DFT results

r2SCAN+U+rVV10 and HSE06 predicts that CsWCl6 (C2/c) has a highest polar longitudinal optical phonon frequency of 358 cm^-1.

r²SCAN gives BiInNi2Zr2 (No. 122) a one-dimensional rms displacement of Zr atoms at 0 K of 0.035 Å, a one-dimensional rms displacement of Ni atoms at 0 K of 0.040 Å, a one-dimensional rms displacement of In atoms at 0 K of 0.035 Å and a one-dimensional rms displacement of Bi atoms at 0 K of 0.029 Å.

r²SCAN gives ZrBaNaF7 (No. 62) (at 300 K) an upper cut-off frequency enclosing 50% of the integrated spectral thermal conductivity κ(ω) of 52 cm^-1 and an upper cut-off frequency enclosing 90% of the integrated spectral thermal conductivity κ(ω) of 334 cm^-1.

r²SCAN gives B3AsO6 (No. 5) (remark: signs depend on the cell's orientation) a piezoelectric coefficient d14 of 14.6 pC/N, a piezoelectric coefficient d16 of -6.5 pC/N, a piezoelectric coefficient d21 of 2.2 pC/N, a piezoelectric coefficient d22 of -10.3 pC/N, a piezoelectric coefficient d23 of -1.0 pC/N and a piezoelectric coefficient d25 of 3.8 pC/N.

HSE06 gives ZnOHF (No. 62) a clamped-ion dielectric permittivity ε(∞) of 2.61, an index of refraction (n) of 1.61, a birefringence of 0.039, a reflectance R (hν < Eg) of 0.055 and an electronic contribution to the polarizability of 3.11 Å³ per formula unit.

HSE06 with spin–orbit coupling gives n-type carriers in VBO4 (No. 82) a 600 K Seebeck coefficient when doped to 1e+18 carriers per cubic centimeter of -838 μV K⁻¹, a 600 K Seebeck coefficient when doped to 1e+19 carriers per cubic centimeter of -640 μV K⁻¹, a 600 K Seebeck coefficient when doped to 1e+20 carriers per cubic centimeter of -442 μV K⁻¹ and a 600 K Seebeck coefficient when doped to 1e+21 carriers per cubic centimeter of -247 μV K⁻¹.

r2SCAN with spin–orbit coupling predicts that BeMgSi2As4 (No. 82) has an a-axis Seebeck coefficient αa (undoped, T = 900 K) of -247 μV K⁻¹ and an undoped thermopower at 900 K with ∇T along c of -85 μV K⁻¹.

HSE06 gives Ta7YO19 (No. 188) a clamped-ion dielectric permittivity ε(∞) of 4.68, an index of refraction (n) of 2.16, a birefringence of 0.052, a reflectance R (hν < Eg) of 0.135 and an electronic contribution to the polarizability of 43.7 Å³ per formula unit.

r²SCAN gives HfIn2MgO6 (No. 146) (at 600 K) an upper cut-off frequency enclosing 50% of the integrated spectral thermal conductivity κ(ω) of 56 cm^-1 and an upper cut-off frequency enclosing 90% of the integrated spectral thermal conductivity κ(ω) of 129 cm^-1.

r²SCAN predicts that MoWO6 (No. 38) has a maximum longitudinal piezoelectric stress coefficient of 0.56 C/m², a highest longitudinal piezoelectric charge constant d of 5.2 pC/N, a maximum shear piezoelectric coefficient d of 10.9 pC/N, a magnitude of dh of 2.3 pC/N, a maximum longitudinal piezoelectric voltage coefficient g33* of 55.3 mV m/N and a maximum thickness-mode electromechanical coupling coefficient k_t² of 2.0 %.

r2SCAN with spin–orbit coupling predicts that ScInS2 (R3m) (remark: The undoped crystal's own electrons and holes change the coefficient by 10 μV/K or more up to 10¹⁸ per cm³ at 600 K and up to 10¹⁹ at 900 K, and the second set's often at heavier doping and lower temperature too. Those values hang on the gap, and on giving electrons and holes the same relaxation time. r2SCAN usually makes a gap too narrow. HSE06 gives these bands a gap of 0.88 eV) has an intrinsic conductivity per unit relaxation time (σ/τ) at room temperature of 0.00013 ×10¹⁸ per Ω m s, an intrinsic conductivity per unit relaxation time (σ/τ) at T = 600 K of 0.051 ×10¹⁸ per Ω m s and an intrinsic conductivity per unit relaxation time (σ/τ) at T = 900 K of 0.47 ×10¹⁸ per Ω m s.

r2SCAN with spin–orbit coupling gives SnSb2Te4 (R-3m) (remark: The undoped crystal's own electrons and holes change the coefficient by 10 μV/K or more up to 10¹⁸ per cm³ at 300 K, up to 10¹⁹ at 600 K and up to 10²⁰ at 900 K, and the second set's often at heavier doping and lower temperature too. Those values hang on the gap, and on giving electrons and holes the same relaxation time. r2SCAN usually makes a gap too narrow. HSE06 gives these bands a gap of 0.12 eV) an intrinsic Seebeck coefficient at room temperature with DOS scattering of 14 μV K⁻¹, an intrinsic Seebeck coefficient at 600 K with DOS scattering of 10 μV K⁻¹ and an intrinsic Seebeck coefficient at 900 K with DOS scattering of 10 μV K⁻¹.

r²SCAN gives BiNdBa2O6 (No. 12) a strongest IR peak position of 525 cm^-1, an integrated IR intensity (strongest peak) of 1218 km/mol, an IR intensity summed over all modes of 8495 km/mol and a highest polar longitudinal optical phonon frequency of 634 cm^-1.

r2SCAN+rVV10 gives PrRbS2 (No. 166) an rms displacement of Rb along c at 298 K of 0.112 Å, a root mean square atomic displacement (Rb, ⊥ c, 298 K) of 0.132 Å, an rms displacement of Pr along c at 298 K of 0.101 Å, a root mean square atomic displacement (Pr, ⊥ c, 298 K) of 0.084 Å, an rms displacement of S along c at 298 K of 0.099 Å and a root mean square atomic displacement (S, ⊥ c, 298 K) of 0.096 Å.

PBEsol gives Al5Mn2Sc (No. 139) a current-weighted electron mean free path at room temperature of 12 nm and an abs((j_↑ − j_↓)/(j_↑ + j_↓)) of 0.0 %.

r2SCAN+rVV10 gives BiTeI (No. 156) (at 300 K) an upper cut-off frequency enclosing 50% of the integrated spectral thermal conductivity κ(ω) of 31 cm^-1 and an upper cut-off frequency enclosing 90% of the integrated spectral thermal conductivity κ(ω) of 68 cm^-1.